Computed values

Task: estimate the r2SCAN result for ScCr4C4 (I4/m) (at 2 GPa).
Answer: volume change -0.895 %

Q: What does HSE06+D3 give for Zr<sub>5</sub>SSe<sub>9</sub> (P3m1) (at a pressure of 4.5 GPa)?
A: The volume change is -11.48 %.

Q: What does r2SCAN give for PbZnTe2 (R-3m) (at 1.5 GPa)?
A: The volume change is -2.751 %.

Task: estimate the r2SCAN result for Ta<sub>16</sub>Cu<sub>2</sub>Au<sub>2</sub>AlGa<sub>3</sub> (I422) (at a pressure of 1.5 GPa).
Answer: volume change -0.700 %

Task: estimate the r2SCAN+D3(BJ) result for C<sub>24</sub>H<sub>12</sub> (P2<sub>1</sub>/c) (at a pressure of 2 GPa).
Answer: volume change -10.10 %

Q: What does r2SCAN give for Mo<sub>2</sub>IrO<sub>6</sub> (P-3m1) (at a pressure of 5 GPa) (remark: not the ground state)?
A: The volume change is -1.622 %.

Task: estimate the r2SCAN+D3(BJ) result for Ga3AlSe3S (P3m1) (at 3 GPa).
Answer: volume change -7.213 %

Task: estimate the r2SCAN result for Sr<sub>2</sub>HfTiSe<sub>6</sub> (P4mm) (at a pressure of 0.5 GPa).
Answer: volume change -1.016 %

Task: estimate the r2SCAN result for W<sub>2</sub>Co<sub>3</sub>Ag<sub>3</sub> (Amm2) (at a pressure of 7.5 GPa).
Answer: volume change -4.310 %

Task: estimate the HSE06 result for CsScS<sub>2</sub> (P6<sub>3</sub>/mmc) (at a pressure of 2 GPa).
Answer: volume change -3.677 %

Q: What does r2SCAN give for Pt<sub>3</sub>Ni<sub>3</sub>GeSi<sub>2</sub> (I-4m2) (at a pressure of 6 GPa)?
A: The volume change is -2.834 %.

Q: What does rVV10 give for C<sub>14</sub>H<sub>24</sub>N<sub>2</sub>NiO<sub>15</sub>P<sub>4</sub> (C2/c) (at a pressure of 1 GPa)?
A: The volume change is -4.043 %.

Q: What does r2SCAN+rVV10 give for C<sub>2</sub>GeSi (R3m) (at a pressure of 4 GPa)?
A: The volume change is -3.945 %.

Q: What does HSE06 give for CsRb<sub>3</sub>Pd<sub>2</sub>H<sub>8</sub> (P-4) (at a pressure of 1 GPa)?
A: The volume change is -6.469 %.

Task: estimate the r2SCAN result for Y<sub>3</sub>P<sub>2</sub>Bi (P-3m1) (at a pressure of 1 GPa).
Answer: volume change -1.242 %

Q: What does PBEsol give for Eu<sub>3</sub>SnZnTe<sub>5</sub> (R3m) (at a pressure of 0.5 GPa)?
A: The volume change is -1.138 %.

Q: What does r2SCAN give for AuAgIn<sub>2</sub> (P3m1) (at a pressure of 1 GPa) (remark: doubtful: the cell's symmetry or starting geometry may have kept it from a lower structure)?
A: The volume change is -3.261 %.

Q: What does HSE06 give for Sr<sub>2</sub>TeSe<sub>2</sub> (I4/mmm) (at a pressure of 3 GPa)?
A: The volume change is -7.237 %.

Task: estimate the r2SCAN result for In<sub>2</sub>GeS<sub>4</sub> (I-4m2) (at a pressure of 4 GPa).
Answer: volume change -5.558 %

Task: estimate the r2SCAN+D3(BJ) result for ZnGa2SiO6 (P-6m2) (at 2 GPa).
Answer: volume change -1.742 %

Task: estimate the r2SCAN result for Ca<sub>2</sub>PdAu<sub>3</sub>In<sub>2</sub> (P3m1) (at a pressure of 2 GPa).
Answer: volume change -2.394 %

Q: What does HSE06 give for ZnS (P3m1) (at 2 GPa)?
A: The volume change is -2.495 %.

Task: estimate the r2SCAN+rVV10 result for Ge3Te4 (R-3m) (at 1 GPa).
Answer: volume change -2.519 %

Task: estimate the HSE06 result for CaF2 (P63/mmc) (at 8 GPa).
Answer: volume change -10.08 %